Computed values

Si occupying Al sites at a symmetric tilt boundary in CsCl-type NiAl (Σ = 5, boundary plane (310), tilt axis [001]), solute coverage of 3.86 nm⁻²; r²SCAN; closest Si-Ni approach 2.30 Å; closest Si-Al approach 2.48 Å; minimum Si–Si separation 2.86 Å; Q$_{Bader}$ of solute Si -0.26 e; expansion normal to the boundary relative to the clean boundary -0.10 Å